{"compound": "O vacancy in the near-interface region of SiO2 on polar-face 4H-SiC", "system": "5.2 Å into the amorphous SiO2 from interface 1, the Si face, (0001), of 4H-SiC against SiO2, total charge 0, reaction: Si-Si + NH3 → Si-NH2 + H-Si", "method": "RPBE", "remark": "one path at one site in one model; an end point may not be fully relaxed; more than one step, with one saddle converged; not checked against measurements", "energy of the transition state with respect to the neutral site plus free NH3 [eV]": 1.90}